First-principles data

interstitial hydrogen in low-density amorphous InGaZnO4 (4.75 g/cm³), OH species in charge state -1, O–Ga bond length 1.88 Å, O–In bond length 2.14 Å, nonbonded H···O 1.59 Å to the next O
functional: r2SCAN
remark: a learned potential made the glass; this method's wavenumbers just missed their lab check
harmonic vibrational frequency of the O-H stretch: 2952 cm^-1
O–H bond distance: 1.002 Å
net atomic charge of H from Bader analysis: 0.63 e

amorphous indium gallium zinc oxide (In:Ga:Zn = 1:1:4 in atomic ratio) with interstitial hydrogen, charge -1 (hydroxyl), O–Zn bond lengths 1.99 and 2.03 Å, H to next O 2.36 Å
functional: r2SCAN
remark: a learned potential made the glass; this method's wavenumbers just missed their lab check
harmonic vibrational frequency of the O-H stretch: 3689 cm^-1
O–H bond distance: 0.969 Å
net atomic charge of H from Bader analysis: 0.57 e

interstitial H in amorphous Ga-Zn oxide (Ga:Zn = 5:1), charge -1, as a hydroxyl whose O is bonded to Ga at 1.97 Å, Ga at 2.22 Å, Zn at 2.22 Å, with the next O 1.89 Å from H
functional: r2SCAN
remark: a learned potential made the glass; this method's wavenumbers just missed their lab check
harmonic vibrational frequency of the O-H stretch: 3613 cm^-1
O–H bond distance: 0.972 Å
net atomic charge of H from Bader analysis: 0.60 e

H interstitial in amorphous In-Zn-O (In:Zn = 1:1), hydroxyl O bridging two Zn at 2.02 and 2.27 Å and one In at 2.21 Å, 1.66 Å between H and the next-closest O, defect in the +1 state
functional: r2SCAN
remark: a learned potential made the glass; this method's wavenumbers just missed their lab check
harmonic vibrational frequency of the O-H stretch: 3174 cm^-1
O–H bond distance: 0.990 Å
net atomic charge of H from Bader analysis: 0.59 e

interstitial H in amorphous In-Ga-Zn oxide (In:Ga:Zn = 2:1:3), charge +1, as a hydroxyl whose O is bonded to Zn at 1.98 Å, In at 2.17 Å, Zn at 2.18 Å, with the next O 1.49 Å from H
functional: r2SCAN
remark: a learned potential made the glass; this method's wavenumbers just missed their lab check
harmonic vibrational frequency of the O-H stretch: 2751 cm^-1
O–H bond distance: 1.013 Å
net atomic charge of H from Bader analysis: 0.62 e

interstitial H in amorphous In-Ga-Zn oxide (In:Ga:Zn = 2:3:1), charge -1, as a hydroxyl whose O is bonded to Ga at 2.03 Å, Zn at 2.12 Å, In at 2.20 Å, with the next O 1.54 Å from H
functional: r2SCAN
remark: a learned potential made the glass; this method's wavenumbers just missed their lab check
harmonic vibrational frequency of the O-H stretch: 2832 cm^-1
O–H bond distance: 1.008 Å
net atomic charge of H from Bader analysis: 0.62 e

H interstitial in amorphous In-Ga-O (In:Ga = 1:1), charge -1 (hydroxyl), O–In bond lengths 2.16, 2.19 and 2.40 Å, H to next O 2.28 Å
functional: r2SCAN
remark: a learned potential made the glass; this method's wavenumbers just missed their lab check
harmonic vibrational frequency of the O-H stretch: 3683 cm^-1
O–H bond distance: 0.970 Å
net atomic charge of H from Bader analysis: 0.57 e

H interstitial in amorphous In-Zn-O (In:Zn = 1:2), charge +1, H bonded to an O whose neighbours are Zn at 1.98 Å, Zn at 2.17 Å, In at 2.21 Å, next O at 1.62 Å from the H
functional: r2SCAN
remark: a learned potential made the glass; this method's wavenumbers just missed their lab check
harmonic vibrational frequency of the O-H stretch: 3006 cm^-1
O–H bond distance: 0.999 Å
net atomic charge of H from Bader analysis: 0.61 e

H interstitial in amorphous Ga-Zn-O (Ga:Zn = 1:1), charge -1 (hydroxyl), O–Zn bond lengths 1.99, 2.01 and 2.04 Å, H to next O 1.54 Å
functional: r2SCAN
remark: a learned potential made the glass; this method's wavenumbers just missed their lab check
harmonic vibrational frequency of the O-H stretch: 2531 cm^-1
O–H bond distance: 1.028 Å
net atomic charge of H from Bader analysis: 0.61 e

amorphous indium gallium zinc oxide (In:Ga:Zn = 1:3:6 in atomic ratio) with interstitial hydrogen, charge -1, H bonded to an O whose neighbours are Zn at 1.97 Å, Zn at 2.18 Å, In at 2.20 Å, next O at 2.25 Å from the H
functional: r2SCAN
remark: a learned potential made the glass; this method's wavenumbers just missed their lab check
harmonic vibrational frequency of the O-H stretch: 3609 cm^-1
O–H bond distance: 0.974 Å
net atomic charge of H from Bader analysis: 0.59 e

interstitial H in amorphous Ga2O3, charge -1, as a hydroxyl whose O is bonded to Ga at 1.82 Å, Ga at 2.04 Å, with the next O 2.0 Å from H
functional: r2SCAN
remark: a learned potential made the glass; this method's wavenumbers just missed their lab check
harmonic vibrational frequency of the O-H stretch: 3478 cm^-1
O–H bond distance: 0.979 Å
net atomic charge of H from Bader analysis: 0.63 e

interstitial H in amorphous In-Zn oxide (In:Zn = 2:1), charge -1, as a hydroxyl whose O is bonded to Zn at 1.93 Å, Zn at 2.19 Å, In at 2.44 Å, with the next O 1.67 Å from H
functional: r2SCAN
remark: a learned potential made the glass; this method's wavenumbers just missed their lab check
harmonic vibrational frequency of the O-H stretch: 3253 cm^-1
O–H bond distance: 0.986 Å
net atomic charge of H from Bader analysis: 0.60 e

amorphous indium gallium zinc oxide (In:Ga:Zn = 10:1:1 in atomic ratio) with interstitial hydrogen, -1 charge state, OH with O bonded to Ga (1.95 Å) and In×2 (2.40/2.58 Å), d(H···O) = 1.92 Å to the next O
functional: r2SCAN
remark: a learned potential made the glass; this method's wavenumbers just missed their lab check
harmonic vibrational frequency of the O-H stretch: 3298 cm^-1
O–H bond distance: 0.989 Å
net atomic charge of H from Bader analysis: 0.61 e

amorphous indium gallium zinc oxide (In:Ga:Zn = 1:4:1 in atomic ratio) with interstitial hydrogen, -1 charge state, OH with O bonded to Ga (2.08 Å) and In×2 (2.11/2.46 Å), d(H···O) = 2.32 Å to the next O
functional: r2SCAN
remark: a learned potential made the glass; this method's wavenumbers just missed their lab check
harmonic vibrational frequency of the O-H stretch: 3677 cm^-1
O–H bond distance: 0.969 Å
net atomic charge of H from Bader analysis: 0.56 e

amorphous indium gallium zinc oxide (In:Ga:Zn = 3:1:2 in atomic ratio) with interstitial hydrogen, net charge -1, hydroxide with Zn–O = 1.94 Å, In–O = 2.23 Å, Ga–O = 2.33 Å, shortest noncovalent H···O distance 2.0 Å
functional: r2SCAN
remark: a learned potential made the glass; this method's wavenumbers just missed their lab check
harmonic vibrational frequency of the O-H stretch: 3466 cm^-1
O–H bond distance: 0.980 Å
net atomic charge of H from Bader analysis: 0.62 e

interstitial H in amorphous In-Ga-Zn oxide (In:Ga:Zn = 3:2:1), charge -1, as a hydroxyl whose O is bonded to Ga at 2.15 Å, In at 2.26 Å, In at 2.40 Å, with the next O 1.73 Å from H
functional: r2SCAN
remark: a learned potential made the glass; this method's wavenumbers just missed their lab check
harmonic vibrational frequency of the O-H stretch: 3077 cm^-1
O–H bond distance: 0.998 Å
net atomic charge of H from Bader analysis: 0.61 e

interstitial H in amorphous In-Ga-Zn oxide (In:Ga:Zn = 5:1:6), charge +1, as a hydroxyl whose O is bonded to Zn at 1.98 Å, In at 2.11 Å, In at 2.54 Å, with the next O 1.54 Å from H
functional: r2SCAN
remark: a learned potential made the glass; this method's wavenumbers just missed their lab check
harmonic vibrational frequency of the O-H stretch: 2562 cm^-1
O–H bond distance: 1.025 Å
net atomic charge of H from Bader analysis: 0.63 e

H interstitial in amorphous In-Ga-O (In:Ga = 3:1), charge +1 (hydroxyl), O–In bond lengths 2.24, 2.28 and 2.33 Å, H to next O 1.6 Å
functional: r2SCAN
remark: a learned potential made the glass; this method's wavenumbers just missed their lab check
harmonic vibrational frequency of the O-H stretch: 2922 cm^-1
O–H bond distance: 1.004 Å
net atomic charge of H from Bader analysis: 0.62 e

interstitial H in amorphous In-Ga oxide (In:Ga = 1:5), charge -1, as a hydroxyl whose O is bonded to Ga at 1.87 Å, In at 2.19 Å, with the next O 1.63 Å from H
functional: r2SCAN
remark: a learned potential made the glass; this method's wavenumbers just missed their lab check
harmonic vibrational frequency of the O-H stretch: 3140 cm^-1
O–H bond distance: 0.992 Å
net atomic charge of H from Bader analysis: 0.63 e

H interstitial in amorphous In-Zn-O (In:Zn = 1:5), charge +1 (hydroxyl), O–Zn bond lengths 1.97, 2.01 and 2.02 Å, H to next O 1.47 Å
functional: r2SCAN
remark: a learned potential made the glass; this method's wavenumbers just missed their lab check
harmonic vibrational frequency of the O-H stretch: 2433 cm^-1
O–H bond distance: 1.032 Å
net atomic charge of H from Bader analysis: 0.62 e

interstitial H in amorphous In-Sn oxide (In:Sn = 9:1), charge +1, as a hydroxyl whose O is bonded to Sn at 2.17 Å, In at 2.18 Å, In at 2.26 Å, with the next O 1.43 Å from H
functional: r2SCAN
remark: a learned potential made the glass; this method's wavenumbers just missed their lab check
harmonic vibrational frequency of the O-H stretch: 2408 cm^-1
O–H bond distance: 1.032 Å
net atomic charge of H from Bader analysis: 0.63 e

interstitial H in amorphous In-Ga-Zn oxide (In:Ga:Zn = 4:2:3), charge -1, as a hydroxyl whose O is bonded to Ga at 1.95 Å, Zn at 2.08 Å, with the next O 1.83 Å from H
functional: r2SCAN
remark: a learned potential made the glass; this method's wavenumbers just missed their lab check
harmonic vibrational frequency of the O-H stretch: 3360 cm^-1
O–H bond distance: 0.983 Å
net atomic charge of H from Bader analysis: 0.60 e

H interstitial in amorphous In-Ga-O (In:Ga = 2:1), charge -1 (hydroxyl), O–In bond lengths 2.15, 2.30 and 2.56 Å, H to next O 2.19 Å
functional: r2SCAN
remark: a learned potential made the glass; this method's wavenumbers just missed their lab check
harmonic vibrational frequency of the O-H stretch: 3706 cm^-1
O–H bond distance: 0.967 Å
net atomic charge of H from Bader analysis: 0.57 e

H interstitial in amorphous Ga-Zn-O (Ga:Zn = 2:1), -1 charge state, OH with O bonded to Ga (1.89 Å) and Zn×2 (2.03/2.35 Å), d(H···O) = 1.71 Å to the next O
functional: r2SCAN
remark: a learned potential made the glass; this method's wavenumbers just missed their lab check
harmonic vibrational frequency of the O-H stretch: 2996 cm^-1
O–H bond distance: 1.002 Å
net atomic charge of H from Bader analysis: 0.63 e

amorphous indium gallium zinc oxide (In:Ga:Zn = 1:1:2 in atomic ratio) with interstitial hydrogen, hydroxyl O bridging two Zn at 2.08 and 2.22 Å and one In at 2.10 Å, 1.56 Å between H and the next-closest O, defect in the -1 state
functional: r2SCAN
remark: a learned potential made the glass; this method's wavenumbers just missed their lab check
harmonic vibrational frequency of the O-H stretch: 2711 cm^-1
O–H bond distance: 1.016 Å
net atomic charge of H from Bader analysis: 0.60 e

interstitial H in amorphous In-Ga-Sn-Zn oxide (In:Ga:Sn:Zn = 2:1:1:2), net charge +1, hydroxide with Zn–O = 2.13 Å, Sn–O = 2.17 Å, In–O = 2.21 Å, shortest noncovalent H···O distance 1.69 Å
functional: r2SCAN
remark: a learned potential made the glass; this method's wavenumbers just missed their lab check
harmonic vibrational frequency of the O-H stretch: 3193 cm^-1
O–H bond distance: 0.992 Å
net atomic charge of H from Bader analysis: 0.61 e

amorphous indium gallium zinc oxide (In:Ga:Zn = 4:1:1 in atomic ratio) with interstitial hydrogen, charge +1 (hydroxyl), O–In bond lengths 2.17, 2.24 and 2.33 Å, H to next O 2.25 Å
functional: r2SCAN
remark: a learned potential made the glass; this method's wavenumbers just missed their lab check
harmonic vibrational frequency of the O-H stretch: 3544 cm^-1
O–H bond distance: 0.977 Å
net atomic charge of H from Bader analysis: 0.60 e

amorphous indium gallium zinc oxide (In:Ga:Zn = 1:2:1 in atomic ratio) with interstitial hydrogen, net charge +1, hydroxide with Ga–O = 1.99 Å, Zn–O = 2.25 Å, In–O = 2.28 Å, shortest noncovalent H···O distance 1.59 Å
functional: r2SCAN
remark: a learned potential made the glass; this method's wavenumbers just missed their lab check
harmonic vibrational frequency of the O-H stretch: 2922 cm^-1
O–H bond distance: 1.003 Å
net atomic charge of H from Bader analysis: 0.62 e

interstitial H in amorphous In-Ga-Zn oxide (In:Ga:Zn = 2:2:1), charge -1, as a hydroxyl whose O is bonded to Zn at 1.98 Å, In at 2.16 Å, with the next O 1.81 Å from H
functional: r2SCAN
remark: a learned potential made the glass; this method's wavenumbers just missed their lab check
harmonic vibrational frequency of the O-H stretch: 3389 cm^-1
O–H bond distance: 0.983 Å
net atomic charge of H from Bader analysis: 0.61 e

amorphous indium gallium zinc oxide (In:Ga:Zn = 3:1:1 in atomic ratio) with interstitial hydrogen, charge -1 (hydroxyl), O–In bond lengths 2.21, 2.30 and 2.32 Å, H to next O 2.0 Å
functional: r2SCAN
remark: a learned potential made the glass; this method's wavenumbers just missed their lab check
harmonic vibrational frequency of the O-H stretch: 3497 cm^-1
O–H bond distance: 0.978 Å
net atomic charge of H from Bader analysis: 0.61 e

H interstitial in amorphous Ga-Zn-O (Ga:Zn = 1:5), charge +1 (hydroxyl), O–Zn bond lengths 2.01, 2.03 and 2.07 Å, H to next O 2.2 Å
functional: r2SCAN
remark: a learned potential made the glass; this method's wavenumbers just missed their lab check
harmonic vibrational frequency of the O-H stretch: 3664 cm^-1
O–H bond distance: 0.968 Å
net atomic charge of H from Bader analysis: 0.57 e

interstitial H in amorphous In-Ga oxide (In:Ga = 1:2), charge +1, as a hydroxyl whose O is bonded to Ga at 1.85 Å, In at 2.34 Å, In at 2.49 Å, with the next O 1.65 Å from H
functional: r2SCAN
remark: a learned potential made the glass; this method's wavenumbers just missed their lab check
harmonic vibrational frequency of the O-H stretch: 2830 cm^-1
O–H bond distance: 1.012 Å
net atomic charge of H from Bader analysis: 0.65 e